{"compound": "cubic PdSiSe", "space_group": "P2_13, No. 198", "method": "DFT-r2SCAN", "net magnetization [μB per atom]": 0.0}
{"compound": "tetragonal CuMg2InTe4", "space_group": "I-42m, No. 121", "system": "hydrogen in an interstitial position (H_i)", "method": "the study of a defect (r2SCAN, against HSE06's band edges)", "ΔH_f of the defect at E_F = E_VBM + E_g/2 in its most favorable growth limit [eV]": 1.73}
{"compound": "(212)-oriented tetragonal Fe2PdCu surface", "space_group": "P4mm, No. 99", "method": "DFT-r2SCAN", "surface formation energy [J m⁻²]": 2.0}
{"compound": "(113)-oriented tetragonal Sc2TaPd9 surface", "space_group": "P4/mmm, No. 123", "method": "DFT-r2SCAN", "surface formation energy [J m⁻²]": 1.8}